At the BEEF-vdW on rev-vdW-DF2 geometries level, an ordered monolayer of the phosphonic acid C18H39O3P (R-PO(OH)2 → RPO3H* + H*, R = octadecyl, H* on a surface anion) on TiO₂ (anatase, (101) surface, no adsorbates) (3.45 molecules per nm², 2 per cell) (remark: this kind of calculation missed its lab check; such changes were mostly too negative) shows a surface-dipole contribution to the work function change on coating (vacuum-level step, no band bending) of -1.24 eV.
At the optB88-vdW on rev-vdW-DF2 geometries level, an ordered monolayer of the phosphonic acid C12H24F3O3P (R-PO(OH)2 → RPO3H* + ½ H2, R = 12,12,12-trifluorododecyl) on pristine (110) facet of Mo (4.09 molecules per nm², 2 per cell) (remark: this kind of calculation missed its lab check; such changes were mostly too negative; noisy by about 0.05 eV) shows a WF shift vs. uncoated substrate of -0.47 eV.
According to r2SCAN+rVV10 on rev-vdW-DF2 geometries, an ordered monolayer of the amine C12H27N (R-NH2 → RNH2*, R = dodecyl) on bare Ru(0001) (3.97 molecules per nm², 1 per cell) (remark: this kind of calculation missed its lab check; such changes were mostly too negative) has a WF shift vs. uncoated substrate of -2.73 eV.
At the optB88-vdW on rev-vdW-DF2 geometries level, an ordered monolayer of the carboxylic acid C7H6O2 (R-COOH → RCOO* + ½ H2, R = phenyl) on pristine (100) facet of Cu (5.26 molecules per nm², 2 per cell) (remark: this kind of calculation missed its lab check; such changes were mostly too negative; noisy by about 0.05 eV) shows a WF shift vs. uncoated substrate of -1.25 eV.
At the r2SCAN+rVV10 on rev-vdW-DF2 geometries level, an ordered monolayer of the carboxylic acid C7H6O2 (R-COOH → RCOO* + ½ H2, R = phenyl) on pristine (110) facet of W (3.54 molecules per nm², 1 per cell) (remark: this kind of calculation missed its lab check; such changes were mostly too negative; a carboxylate has bent over, and binds through its carbon too) shows a WF shift vs. uncoated substrate of -0.77 eV.
At the optB88-vdW on rev-vdW-DF2 geometries level, an ordered monolayer of the carboxylic acid C19H38O2 (R-COOH → RCOO* + H*, R = octadecyl, H* on a surface anion) on pristine α-Al₂O₃(0001) (3.41 molecules per nm², 2 per cell) (remark: this kind of calculation missed its lab check; such changes were mostly too negative) shows a surface-dipole contribution to the work function change on coating (vacuum-level step, no band bending) of -0.76 eV.
At the rev-vdW-DF2 level, an ordered monolayer of the carboxylic acid C5H10O2 (R-COOH → RCOO* + ½ H2, R = butyl) on pristine (111) facet of Au (4.58 molecules per nm², 1 per cell) (remark: this kind of calculation missed its lab check; such changes were mostly too negative; without the herringbone reconstruction) shows a WF shift vs. uncoated substrate of -0.90 eV.
According to BEEF-vdW on rev-vdW-DF2 geometries, an ordered monolayer of the phosphonic acid C18H39O3P (R-PO(OH)2 → RPO3H* + H*, R = octadecyl, H* on a surface anion) on clean Cu₂O(111) (3.23 molecules per nm², 1 per cell) (remark: this kind of calculation missed its lab check; such changes were mostly too negative; a non-stoichiometric surface may be more stable; includes a rearrangement of the surface) has a surface-dipole contribution to the work function change on coating (vacuum-level step, no band bending) of -0.76 eV.
At the rev-vdW-DF2 level, an ordered monolayer of the phosphonic acid C18H39O3P (R-PO(OH)2 → RPO3H* + ½ H2, R = octadecyl) on pristine (111) facet of Ag (4.63 molecules per nm², 1 per cell) (remark: this kind of calculation missed its lab check; such changes were mostly too negative) shows a WF shift vs. uncoated substrate of -0.81 eV.
According to r2SCAN+rVV10 on rev-vdW-DF2 geometries, an ordered monolayer of the phosphonic acid C12H27O3P (R-PO(OH)2 → RPO3H* + H*, R = dodecyl, H* on a surface anion) on unmodified ZrO₂(1̄11) in the monoclinic phase (2.25 molecules per nm², 1 per cell) (remark: this kind of calculation missed its lab check; such changes were mostly too negative; protons moved, so the layer isn't quite the equation's product) has a surface-dipole contribution to the work function change on coating (vacuum-level step, no band bending) of -0.99 eV.
According to rev-vdW-DF2, an ordered monolayer of the phosphonic acid C6H7O3P (R-PO(OH)2 → RPO3H* + H*, R = phenyl, H* on a surface anion) on unmodified HfO₂(1̄11) in the monoclinic phase (2.29 molecules per nm², 1 per cell) (remark: this kind of calculation missed its lab check; such changes were mostly too negative; protons moved, so the layer isn't quite the equation's product) has a surface-dipole contribution to the work function change on coating (vacuum-level step, no band bending) of -1.42 eV.
At the BEEF-vdW on rev-vdW-DF2 geometries level, an ordered monolayer of the carboxylic acid C7H6O2 (R-COOH → RCOO* + ½ H2, R = phenyl) on clean TiN(100) (3.74 molecules per nm², 1 per cell) (remark: this kind of calculation missed its lab check; such changes were mostly too negative) shows a WF shift vs. uncoated substrate of -0.06 eV.
According to rev-vdW-DF2, an ordered monolayer of the phosphonic acid C4H11O3P (R-PO(OH)2 → RPO3H* + ½ H2, R = butyl) on pristine (110) facet of Ta (3.72 molecules per nm², 2 per cell) (remark: this kind of calculation missed its lab check; such changes were mostly too negative) has a WF shift vs. uncoated substrate of -2.39 eV.
According to rev-vdW-DF2, an ordered monolayer of the thiol C8H18S (R-SH → RS* + ½ H2, R = octyl) on pristine (0001) facet of Co (4.76 molecules per nm², 1 per cell) (remark: this kind of calculation missed its lab check; such changes were mostly too negative) has a WF shift vs. uncoated substrate of -1.89 eV.
According to optB88-vdW on rev-vdW-DF2 geometries, an ordered monolayer of the silanetriol C2H8O3Si (O-H* + R-Si(OH)3 → O-Si(OH)2R* + H2O, R = ethyl) on β-Si3N4(0001) with 6.0 OH and 6.0 NH per nm² (2 molecules per nm², 1 per cell) (remark: this kind of calculation missed its lab check; such changes were mostly too negative; the silanes aren't cross-linked) has a surface-dipole contribution to the work function change on coating (vacuum-level step, no band bending) of -0.82 eV.
According to r2SCAN+rVV10 on rev-vdW-DF2 geometries, an ordered monolayer of the aminosilane C12H29NSi (O-H* + R-SiMe2(NMe2) → O-SiMe2R* + HNMe2, R = octyl) on α-quartz SiO₂(0001) surface with a geminal silanol density of 9.7 nm⁻² (3.25 molecules per nm², 2 per cell) (remark: this kind of calculation missed its lab check; such changes were mostly too negative) has a surface-dipole contribution to the work function change on coating (vacuum-level step, no band bending) of -1.40 eV.